EI fragmentation CBr + e⁻ → Br⁺ + C + 2e⁻ in the gas phase
functional: PBE0-D3(BJ)//ωB97X-D3(BJ)
remark: not checked against measurements
thermochemical onset at 0 K: 15.32 eV

gas-phase reaction e + TaF3Cl → TaF2Cl + F⁺ + 2e
functional: ωB97M-V//ωB97X-D3(BJ)
remark: not checked against measurements
thermochemical onset at 0 K: 23.14 eV

gas-phase ion-pair formation e⁻ + PhNO2 → C6H4NO2⁺ (SMILES O=[N+]([O-])c1[c]cccc1) (rearranged) + H⁻ + e⁻, parent molecule: nitrobenzene
functional: ωB97M-V//ωB97X-D3(BJ)
remark: not checked against measurements
thermochemical onset at 0 K: 11.71 eV

gas-phase ion-pair dissociation e⁻ + CH2FCHF2 → CH2FCF2⁺ + H⁻ + e⁻, parent molecule: 1,1,2-trifluoroethane
functional: B2GP-PLYP-D3(BJ)//ωB97X-D3(BJ)
remark: not checked against measurements
thermochemical onset at 0 K: 12.03 eV

gas-phase ion-pair formation e⁻ + Hf(NMe2)3(OMe) → Hf(NMe2)2(OMe)⁺ + NMe2⁻ + e⁻
functional: PBE0-D3(BJ)//ωB97X-D3(BJ)
remark: not checked against measurements
thermochemical onset at 0 K: 8.97 eV

gas-phase reaction e + PtCl2 → PtCl + Cl⁺ + 2e
functional: B2GP-PLYP-D3(BJ)//ωB97X-D3(BJ)
remark: not checked against measurements
thermochemical onset at 0 K: 16.37 eV

gas-phase ion-pair formation e⁻ + CH3C≡CH → C2H⁻ + CH3⁺ + e⁻, parent molecule: propyne
functional: CCSD(T)//ωB97X-D3(BJ)
remark: not checked against measurements
thermochemical onset at 0 K: 12.20 eV

gas-phase dissociative ionization e⁻ + WMe4 → WMe3 + CH3⁺ + 2 e⁻
functional: CCSD(T)//ωB97X-D3(BJ)
remark: not checked against measurements
thermochemical onset at 0 K: 12.73 eV

dissociative attachment process e + NClBr → Br + NCl⁻ in the gas phase
functional: CCSD(T)//ωB97X-D3(BJ)
remark: not checked against measurements
thermochemical onset at 0 K: 0.74 eV

gas-phase dissociative electron attachment e⁻ + Zn(OSiMe3)2 → Zn(OSiMe3) + OSiMe3⁻
functional: PBE0-D3(BJ)//ωB97X-D3(BJ)
remark: not checked against measurements
thermochemical onset at 0 K: 1.52 eV

gas-phase reaction e + ZrI4 → ZrI3 + I⁺ + 2e
functional: ωB97M-V//ωB97X-D3(BJ)
remark: not checked against measurements; includes a large, rough spin-orbit shift
thermochemical onset at 0 K: 13.53 eV

the gas-phase dissociative ionization e⁻ + GaClI → GaCl + I⁺ + 2 e⁻
functional: r2SCAN-D4//ωB97X-D3(BJ)
remark: not checked against measurements
thermochemical onset at 0 K: 11.51 eV

the gas-phase dissociative ionization e⁻ + InMe(SiMe3) → InMe + SiMe3⁺ + 2 e⁻
functional: r2SCAN-D4//ωB97X-D3(BJ)
remark: not checked against measurements
thermochemical onset at 0 K: 7.39 eV

the gas-phase dissociative ionization e⁻ + Sn(nBu)Cl2 → SnCl2⁺ + nBu + 2 e⁻
functional: ωB97M-V//ωB97X-D3(BJ)
remark: not checked against measurements
thermochemical onset at 0 K: 10.85 eV

the gas-phase ion-pair formation e⁻ + PH2(vinyl) → PH2⁻ + C2H3⁺ + e⁻
functional: ωB97M-V//ωB97X-D3(BJ)
remark: not checked against measurements
thermochemical onset at 0 K: 10.70 eV

gas-phase dissociative ionization e⁻ + SiPhF2 → SiPhF⁺ + F + 2 e⁻
functional: ωB97M-V//ωB97X-D3(BJ)
remark: not checked against measurements
thermochemical onset at 0 K: 13.29 eV

fragmentation of gaseous GaCl2(OSiH3) into GaCl2 and SiH3O⁻ upon electron capture
functional: B2GP-PLYP-D3(BJ)//ωB97X-D3(BJ)
remark: not checked against measurements
thermochemical onset at 0 K: 1.31 eV

gas-phase dissociative electron attachment e⁻ + Sn(hmds) → Sn⁻ + hmds, hmds: bis(trimethylsilyl)amido
functional: B2GP-PLYP-D3(BJ)//ωB97X-D3(BJ)
remark: not checked against measurements
thermochemical onset at 0 K: 2.32 eV

electron-induced breakup of a free MoH6 molecule into structurally rearranged MoH5⁺, a neutral hydrogen atom and 2 outgoing electrons
functional: CCSD(T)//ωB97X-D3(BJ)
remark: not checked against measurements
thermochemical onset at 0 K: 10.14 eV

gas-phase dissociative ionization e⁻ + SnCl3(NEtMe) → SnCl3⁺ + NEtMe + 2 e⁻
functional: PBE0-D3(BJ)//ωB97X-D3(BJ)
remark: not checked against measurements
thermochemical onset at 0 K: 11.03 eV

gas-phase ion-pair formation e⁻ + TaF4(OtBu) → TaF3(OtBu)⁺ + F⁻ + e⁻
functional: B2GP-PLYP-D3(BJ)//ωB97X-D3(BJ)
remark: not checked against measurements
thermochemical onset at 0 K: 8.98 eV

gas-phase dissociative electron attachment e⁻ + HiPr-amd → (CH3)2CHNHC(CH3)NC(CH3)2⁻ + H, parent molecule: N,N'-diisopropylacetamidine
functional: r2SCAN-D4//ωB97X-D3(BJ)
remark: not checked against measurements
thermochemical onset at 0 K: 3.47 eV

the gas-phase ion-pair formation e⁻ + NiFCl → NiF⁺ + Cl⁻ + e⁻
functional: r2SCAN-D4//ωB97X-D3(BJ)
remark: not checked against measurements
thermochemical onset at 0 K: 10.11 eV

dissociative attachment process e + FeO(OH)2 → O + Fe(OH)2⁻ in the gas phase
functional: r2SCAN-D4//ωB97X-D3(BJ)
remark: not checked against measurements
thermochemical onset at 0 K: 2.73 eV

the gas-phase dissociative electron attachment e⁻ + Nb(NtBu)F3 → NbF3⁻ + NtBu
functional: ωB97M-V//ωB97X-D3(BJ)
remark: not checked against measurements; a ground state's spin is unsure
thermochemical onset at 0 K: 4.45 eV

the gas-phase dissociative ionization e⁻ + CoBr3 → CoBr2 + Br⁺ + 2 e⁻
functional: CCSD(T)//ωB97X-D3(BJ)
remark: not checked against measurements; a large triples correction
thermochemical onset at 0 K: 13.03 eV

the gas-phase dissociative ionization e⁻ + SiH(NMe2)2 → Si(NMe2)2⁺ + H + 2 e⁻
functional: CCSD(T)//ωB97X-D3(BJ)
remark: not checked against measurements
thermochemical onset at 0 K: 9.35 eV

gas-phase dissociative ionization e⁻ + TaEtCl3 → TaCl3⁺ + C2H5 + 2 e⁻
functional: B2GP-PLYP-D3(BJ)//ωB97X-D3(BJ)
remark: not checked against measurements
thermochemical onset at 0 K: 10.25 eV

gas-phase ion-pair dissociation e⁻ + GeHI3 → GeI3⁺ + H⁻ + e⁻
functional: CCSD(T)//ωB97X-D3(BJ)
remark: not checked against measurements
thermochemical onset at 0 K: 9.84 eV

the gas-phase dissociative electron attachment e⁻ + BF3(py) → BF2(py) + F⁻, py: pyridine
functional: ωB97M-V//ωB97X-D3(BJ)
remark: not checked against measurements
thermochemical onset at 0 K: 2.41 eV

gas-phase dissociative ionization e⁻ + tBu-amd → (CH3)2CNC(CH3)NC(CH3)3 + CH3⁺ + 2 e⁻, parent molecule: the neutral radical of the N,N'-di-tert-butylacetamidinato ligand
functional: r2SCAN-D4//ωB97X-D3(BJ)
remark: not checked against measurements
thermochemical onset at 0 K: 10.82 eV

the gas-phase dissociative ionization e⁻ + GeO(OH) → Ge(OH) + O⁺ + 2 e⁻
functional: PBE0-D3(BJ)//ωB97X-D3(BJ)
remark: not checked against measurements
thermochemical onset at 0 K: 17.89 eV